[SevenNet-0+D3(BJ) (machine-learned potential)] monoclinic BiSbSe3 [P2/m]: energy relative to the R3m order with 33% unlike pairs = -5.358 meV/atom
[PET-OMAD-S (machine-learned potential)] rhombohedral NaScSTe [R3m], ordered, space group R3m, 50% unlike pairs: energy relative to the R3m order with 33% unlike pairs = 12.88 meV/atom
[PBE+D3(BJ)] rhombohedral ordered AlSe0.5S0.5 [R3m], ordered, space group R3m, 0% unlike pairs: energy relative to the R3m order with 33% unlike pairs = -0.121 meV/atom